Simulation summary

When As on O's site in monoclinic ZrO2 in P21/c (on the O site with 4 Zr neighbours at a mean 2.21 Å, net spin 1 μB at charge +4 and 0 μB at charge +3) is calculated with r²SCAN (remark: it has rearranged away from the named sites; one charge is never the lowest (negative U)), the mass-weighted displacement ΔQ between the charge states (+4/+3) is 1.88 amu^½ Å and the largest displacement of an atom between the charge states (+4/+3) is 0.10 Å. When interstitial O near the interface of amorphous HfO2 on amorphous Al2O3 (1.5 Å into the amorphous Al2O3 from interface 1, bonded to 2 O at charge +2, bonded to 2 Al + 1 Hf at charge -2) is calculated with HSE06 (remark: one site in one model; not converged with the cell's size; this method missed its lab check; includes rebonding), the mass-weighted displacement ΔQ between the charge states (0/-2) is 16.1 amu^½ Å. We ran HSE06 on yttrium at the calcium position in alpha-calcium fluoride (total spin moment of 0 μB in the +1 charge state and 1 μB in the 0 charge state) (remark: one charge is never the lowest (negative U)) and found that its mass-weighted displacement ΔQ between the charge states (+1/0) is 2.59 amu^½ Å and its largest displacement of an atom between the charge states (+1/0) is 0.17 Å. We ran DD-r²SCAN on zinc at the yttrium position in cubic yttrium oxide (Y site surrounded by 6 O atoms averaging 2.28 Å away, m_tot(q = 0) = 1 μB, m_tot(q = -1) = 0 μB) (remark: the same atoms are lower as another defect) and found that its mass-weighted displacement ΔQ between the charge states (0/-1) is 2.83 amu^½ Å and its largest displacement of an atom between the charge states (0/-1) is 0.16 Å. When a hydrogen–germanium defect pair (H_i–Ge_Si) in α-quartz silica (total spin moment of 1 μB in the 0 charge state and 0 μB in the -1 charge state) is calculated with HISS (remark: it has rearranged away from the named sites; one charge is never the lowest (negative U)), the mass-weighted displacement ΔQ between the charge states (0/-1) is 5.40 amu^½ Å and the largest displacement of an atom between the charge states (0/-1) is 0.46 Å. When a hydrogen–calcium defect pair (H_i–Ca_Hf) in monoclinic hafnium oxide (overall spin moment 1 μB when the defect charge is -2, 0 μB when it is -3, metastable arrangement when it is -2) is calculated with HISS (remark: one charge is never the lowest (negative U); the pair isn't bound at some charges), the mass-weighted displacement ΔQ between the charge states (-2/-3) is 4.14 amu^½ Å and the largest displacement of an atom between the charge states (-2/-3) is 0.56 Å. We ran DD-r²SCAN on nitrogen at the oxygen position in ordered Hf0.5Zr0.5O2 in Pc, #7 (1Hf+2Zr-coordinated O site (mean 2.11 Å), net spin polarization 0 μB in the +3 charge state and 1 μB in the +2 charge state, +2 state taken in its metastable configuration) (remark: it has rearranged away from the named sites) and found that its mass-weighted displacement ΔQ between the charge states (+3/+2) is 5.27 amu^½ Å and its largest displacement of an atom between the charge states (+3/+2) is 0.66 Å. When an Al vacancy near the interface of pseudomorphic Al0.25Ga0.75N on GaN(0001) (4.2 Å into the Al0.25Ga0.75N from interface 1, the Ga face, (0001), of GaN against Al0.25Ga0.75N, at a site bonded to 4 N) is calculated with HSE06 (remark: one site in one model; the defect moves or rebonds away from this site; this method missed its lab check; includes rebonding), the mass-weighted displacement ΔQ between the charge states (+2/0) is 11.5 amu^½ Å. When technetium at the indium position in bixbyite indium oxide in Ia-3, #206 (In sublattice position coordinated by 6 O atoms, mean separation 2.19 Å, total spin magnetization 2 μB (charge state +2), 3 μB (charge state +1), metastable state of the +1 defect) is calculated with DD-r²SCAN, the mass-weighted displacement ΔQ between the charge states (+2/+1) is 2.32 amu^½ Å and the largest displacement of an atom between the charge states (+2/+1) is 0.18 Å. We ran HISS on a vacancy–hafnium defect pair (Vac_Ga–Hf_Ga) in β-gallium oxide in C2/m, #12 (on Ga bonded to 4 O at 1.84 Å on average and Ga bonded to 4 O at 1.84 Å on average, magnetization 2 μB per cell at charge +2 and 1 μB per cell at charge +1) (remark: one charge is never the lowest (negative U); the pair isn't bound at some charges) and found that its mass-weighted displacement ΔQ between the charge states (+2/+1) is 6.84 amu^½ Å and its largest displacement of an atom between the charge states (+2/+1) is 0.67 Å. We ran HSE06 on a boron–aluminum defect pair (B_Si–Al_Si) in Si (silicon) (total spin moment of 0 μB in the 0 charge state and 1 μB in the -1 charge state) and found that its mass-weighted displacement ΔQ between the charge states (0/-1) is 0.84 amu^½ Å and its largest displacement of an atom between the charge states (0/-1) is 0.11 Å. When Ga on Al's site next to a vacancy of O in α-Al2O3 in R-3c (net spin 1 μB at charge -1 and 0 μB at charge -2) is calculated with r²SCAN, the mass-weighted displacement ΔQ between the charge states (-1/-2) is 3.45 amu^½ Å and the largest displacement of an atom between the charge states (-1/-2) is 0.36 Å.